DFT results

We ran HSE06 on a neutral selenium-site vacancy (site 2 of 4) in a sheet of Hf<sub>2</sub>TiSe<sub>4</sub>Te<sub>2</sub> (27 atoms per supercell, pure elements as reference) (remark: doubtful: it includes the strain energy of another functional's geometry) and found that its formation energy is 3.31 eV.

When the (10-10) surface of Sc3Ir2In3 in P-62m (6.4 Å film) is calculated with HISS, the work function φ is 3.76 eV.

When Nb<sub>2</sub>C in P-3m1 is calculated with r2SCAN, the mean atomic volume is 14.1 Å³ per atom.

We ran SevenNet-l3i5 (machine-learned potential) on V<sub>2</sub>Fe<sub>3</sub>NiZn<sub>6</sub> in I4mm and found that its mean atomic volume is 12.9 Å³ per atom.

When the (100) surface of Ag5Sn in C2/m (9.5 Å film) is calculated with PBEsol (remark: doubtful), the mean density of states in a window of roughly ±0.2 eV centred on E<sub>F</sub> is 0.350 states/eV per atom.

We ran r2SCAN on a 2D sheet of Ti<sub>2</sub>CF<sub>2</sub> in P-3m1 (1-layer) and found that its mean density of states in a window of roughly ±0.2 eV centred on E<sub>F</sub> is 0.354 states/eV per atom.

When a (11-20)-oriented surface of In<sub>2</sub>Ga<sub>2</sub>N<sub>3</sub>As in R3m (thickness t = 3.5 Å) is calculated with r2SCAN, the conduction band minimum below the vacuum level is 3.69 eV.

We ran optB88-vdW on the (11-20) surface of Mg2YAs2 in P-3m1 (10.7 Å film) and found that its theoretical energy band gap is 0.00 eV.

We ran LDA on a (100)-oriented surface of BaIrRhB<sub>2</sub> in I-4m2 (thickness t = 5.8 Å) and found that its work function φ is 3.66 eV.

When a (110)-oriented surface of NpTe in Fm-3m (thickness t = 8.6 Å) is calculated with r2SCAN, the surface formation energy is 0.42 J/m².

When a neutral gold-site vacancy in MgAuSb in I-4m2 (24-atom simulation cell, -2% equibiaxial strain parallel to (001)) is calculated with HSE12, the mean density of states in a window of roughly ±0.4 eV centred on E<sub>F</sub> is 0.110 states/eV per atom.

We ran HSE06 on Fr3K2AgP2 in R-3m and found that its theoretical energy band gap is 1.32 eV.